Computed values

r²SCAN predicts that the (110) facet of MgC2 (magnesium acetylide) (P42/mnm) (5.5 Å thick film) has a specific surface energy of 0.79 J/m².

PBEsol gives NaGaAs(001) surface (C2/m) (21.3 Å thick film) a specific surface energy of 0.23 J/m².

r2SCAN+D3(BJ)-ATM predicts that a neutral C interstitial in MgZr3C2 (P63/mmc) (36-atom cell) has a DOS within ~0.4 eV of E_F of 0.474 states/eV per atom.

r2SCAN+SOC gives a neutral missing zinc atom (site 3 of 5) in Hg2Zn5S6Se (P1) (28-atom cell, μ_i = μ_i(pure element)) (remark: doubtful: it includes the strain energy of another functional's geometry) a formation energy of 4.13 eV.

GAM predicts that a substitutional molybdenum impurity at the tantalum site in TaS2 (tantalum(IV) sulfide) (R-3m) (1 of 8 replaced) has a DOS within ~0.4 eV of E_F of 0.487 states/eV per atom.

PBEsol predicts that a neutral missing nitrogen atom (next to 2 Ga and 2 Zn) in ZnGa2SnN4 (Pmm2) (32-atom cell, μ_i = μ_i(pure element)) has a formation energy of 2.21 eV.

vdW-DF3-opt2 gives the (11-20) surface of LaYZn2In2 (P-3m1) (7.0 Å film) (remark: doubtful: it includes the strain energy of another functional's geometry) a specific surface energy of 1.24 J/m².

HSE06 predicts that In substituting for Zn (site 2 of 3) in Cd3Zn3Se2Te4 (P3m1) (1 in 9) has a theoretical width of the largest electronic gap close to E_F of 0.885 eV and a theoretical electronic gap between occupied and empty levels of 0.000 eV.

r2SCAN+SOC predicts that Pd2In(010) surface (Pnma) (4.2 Å thick film) (remark: doubtful: the cells may differ in a second way, such as a distortion that only some of them made, so their differences needn't come from the stated change) has a specific surface energy of 1.33 J/m².

LDA gives ZrSbSe(100) surface (Immm) (9.4 Å thick film) a DOS within ~0.2 eV of E_F of 0.199 states/eV per atom.

PBEsol+D3(BJ) gives NaAgC2(110) surface (P4/mmm) (15.8 Å thick film) a conduction band minimum below the vacuum level of 3.88 eV.

optB86b-vdW gives Sn2Si5C6Ge (R3m) (remark: doubtful: it includes the strain energy of another functional's geometry) a ΔH_f of 0.31 eV/atom.

PBEsol predicts that a substitutional palladium impurity at the rhodium site in CrFe4Rh (F-43m) (1 of 4 replaced) (remark: doubtful) has a cell parameter a of 6.523 Å, a ⟨d_NN⟩ (dopant site, 16-fold coordination) of 2.744 Å and a ΔV_atom/V_atom of 0.636 %.

TM predicts that WAl12 (Im-3) has a DOS within ~0.4 eV of E_F of 0.334 states/eV per atom.

HSE06 gives neutral rhodium on the vanadium site in Sc2VRh5B2 (P4/mbm) (40-atom cell, μ_i = μ_i(pure element)) (remark: doubtful: it includes the strain energy of another functional's geometry) a formation energy of 1.91 eV.

LDA gives CaMg6Cu6 (C2/m) a DOS within ~0.4 eV of E_F of 0.418 states/eV per atom.

PBEsol predicts that a (100) slab of In8Se (approx. thickness 11 Å, Al instead of the outermost In) has a theoretical E_gap of 0.00 eV.

PBEsol predicts that Y2RhNiAl(100) surface (Imm2) (6.2 Å thick film) has a specific surface energy of 1.54 J/m².

PET-OMAD-S+D3(BJ) (machine-learned potential) gives ordered Al0.5Ga1.5Te5 (P1) a ΔH_f of -0.20 eV/atom.

DD-RSH-CAM predicts that HfSn4Se10 (P-3m1) has a theoretical width of the largest electronic gap close to E_F of 1.438 eV and a theoretical electronic gap between occupied and empty levels of 1.438 eV.

PBEsol gives a substitutional arsenic impurity at the sulfur site (site 4 of 5) in Cd4Hg3S5Se2 (Cm) (1 of 15 replaced) a substitutional energy of 1.49 eV.

SCAN+rVV10 gives Zr5Ti2N7 (R-3m) (remark: doubtful: it includes the strain energy of another functional's geometry) a ΔH_f of -2.01 eV/atom.

EV93 gives B4PAs2Sb (Cm) a m_h* (harmonic average over directions) of 0.253 m_0.

PBEsol gives Sr2CuO2ClI (I4mm) a bulk modulus of 38 GPa.

r²SCAN predicts that a substitutional arsenic impurity at the oxygen site in Ca3SiO (Imma) (1 of 6 replaced) has a cell parameter a of 6.813 Å, a b-axis lattice constant of 9.652 Å, a c of 6.829 Å, a ⟨d_NN⟩ (dopant site, 6-fold coordination) of 2.645 Å and a ΔV_atom/V_atom of 8.232 %.

OFR2 gives CaMgGe4O10 (Pmc21) a theoretical E_gap of 2.89 eV.

LDA predicts that SrMgZnGa2(100) surface (I-4m2) (8.7 Å thick film) (remark: doubtful: it includes the strain energy of another functional's geometry) has a specific surface energy of 1.00 J/m².

r²SCAN predicts that NiAg2CuIr3 (Cm) has a crystallographic density D_x of 15.39 g/cc, a mean NN distance of 2.642 Å, a cell parameter a of 8.636 Å, a b-axis lattice constant of 3.811 Å, a c of 6.083 Å and a β (conventional cell) of 99.66 °.

HSE06 predicts that CsZnInCl6 (P312) has a ΔH_f of -1.48 eV/atom.

r2SCAN+SOC predicts that the (100) surface of Ba2Mn3As2O2 (I4/mmm) (3.9 Å film) (remark: not the ground state) has a total magnetic moment per atom of 1.40 μB per atom.

PBEsol gives YScRhPt(110) surface (P4mm) (4.7 Å thick film) (remark: doubtful) a DOS within ~0.2 eV of E_F of 0.714 states/eV per atom.

r2SCAN+rVV10 gives Sc4Ni4Ga3Si (P2/m) (remark: doubtful: it includes the strain energy of another functional's geometry) a ΔH_f of -0.69 eV/atom.